Simulation summary

Compound  Symmetry  Case  Theory  Remark  Result
HKRb2Te  #123  -  DFT-PBEsol  -  hole effective mass (harmonic mean over directions) 0.711 mₑ; G_Hill 11.33 GPa; VRH Young's modulus 27.35 GPa; elastic stiffness constant C11 35.11 GPa; elastic stiffness constant C12 3.59 GPa
Mg2O4Pd  #65  -  DFT (r2SCAN)  -  hole effective mass (harmonic mean over directions) 1.913 mₑ
CeO4Sn  #129  superlattice period 2 + 2  DFT-PBEsol  -  hole effective mass (harmonic mean over directions) 1.324 mₑ
AtClH8N2  #216  -  rVV10  -  hole effective mass (harmonic mean over directions) 1.881 mₑ; energy of mixing ΔE_mix (reference states: NH4At and NH4Cl, both in space group P-43m) 28.30 meV/atom
O5S3Sc4  #8  -  DFT (r2SCAN)  doubtful  hole effective mass (harmonic mean over directions) 1.012 mₑ
BaCuScTe3  #63  -  DFT (r2SCAN)  -  hole effective mass (harmonic mean over directions) 0.311 mₑ; G_Hill 23.64 GPa; VRH Young's modulus 59.72 GPa; νH 0.263; longitudinal wave velocity of the polycrystalline aggregate 3.540 km/s
SnGe2SiO8  P2/m  -  vdW-DF3-opt2  -  hole effective mass (harmonic mean over directions) 1.474 mₑ
S6Sn2Zr  #12  -  rVV10  -  hole effective mass (harmonic mean over directions) 0.444 mₑ
Ca2NbO7Ta  #8  -  HLE16  doubtful  hole effective mass (harmonic mean over directions) 2.288 mₑ
ITeY  #59  -  rev-vdW-DF2  doubtful  hole effective mass (harmonic mean over directions) 0.404 mₑ
Cl2FrK  #166  -  DFT (r2SCAN)  doubtful  hole effective mass (harmonic mean over directions) 1.637 mₑ
MgZn7SSe7  P3m1  -  EV93  -  hole effective mass (harmonic mean over directions) 0.465 mₑ
BeMg2STe2  #44  -  DFT (r2SCAN)  doubtful  hole effective mass (harmonic mean over directions) 0.447 mₑ
Ba3Bi2Ca3H3Sb  #155  -  AM05  -  hole effective mass (harmonic mean over directions) 0.760 mₑ; energy of mixing ΔE_mix (reference states: BaCaBiH and BaCaSbH, both in space group P-6m2) 0.491 meV/atom
BrLiSZn  #156  -  DFT-PBEsol  -  hole effective mass (harmonic mean over directions) 0.434 mₑ; G_Hill 16.52 GPa; VRH Young's modulus 44.11 GPa; elastic stiffness constant C11 81.92 GPa; elastic stiffness constant C12 38.13 GPa
BiCa2LiO  #123  -  rMS-RPBEl  -  hole effective mass (harmonic mean over directions) 0.120 mₑ
BiCaIMg  #166  -  mBEEF  -  hole effective mass (harmonic mean over directions) 0.330 mₑ
Br3Cl3LiNa5  #1  -  BEEF-vdW  doubtful  hole effective mass (harmonic mean over directions) 2.544 mₑ
InYTe2  R3m  -  mTASK  -  hole effective mass (harmonic mean over directions) 0.206 mₑ
Cs2KRbS2  #115  -  PBEsol+D3(BJ)  -  hole effective mass (harmonic mean over directions) 1.925 mₑ
K2LiInCl6  P-3m1  -  PBEsol+D3  -  hole effective mass (harmonic mean over directions) 1.586 mₑ
LiNaO4SiSr  #82  -  optB88-vdW  -  hole effective mass (harmonic mean over directions) 5.856 mₑ; maximum zone-centre vibrational frequency of the computational cell 844.4 cm^-1; energy of mixing ΔE_mix (reference states: Li2SrSiO4 and Na2SrSiO4, both in space group I-42m) -14.74 meV/atom
AgIn5S8  P-42m  -  mTASK  -  hole effective mass (harmonic mean over directions) 1.538 mₑ
BeCaHSb  #156  -  DFT (r2SCAN)  -  hole effective mass (harmonic mean over directions) 0.331 mₑ
CdMgP4Sn2  #82  -  DFT-PBEsol  -  hole effective mass (harmonic mean over directions) 0.201 mₑ; G_Hill 27.71 GPa; VRH Young's modulus 72.45 GPa; elastic stiffness constant C11 86.77 GPa; elastic stiffness constant C12 50.61 GPa
B2CdO6Si  #148  -  DFT (LDA)  -  hole effective mass (harmonic mean over directions) 1.656 mₑ
Cs2Ge2O3  #166  -  DFT-PBEsol  -  hole effective mass (harmonic mean over directions) 0.233 mₑ; G_Hill 21.12 GPa; VRH Young's modulus 50.81 GPa; elastic stiffness constant C11 102.5 GPa; elastic stiffness constant C12 25.85 GPa
AuKSe2Zn  #67  -  MS1  -  hole effective mass (harmonic mean over directions) 0.325 mₑ
HfLu2O5  #15  -  AK13  doubtful  hole effective mass (harmonic mean over directions) 2.740 mₑ
BaO8PdV2  #147  -  DFT (r2SCAN)  -  hole effective mass (harmonic mean over directions) 2.409 mₑ
K2ScBO4  I-4  -  DFT (r2SCAN)  -  hole effective mass (harmonic mean over directions) 2.140 mₑ
GeLiNiSc  #216  -  mBEEF  -  hole effective mass (harmonic mean over directions) 0.340 mₑ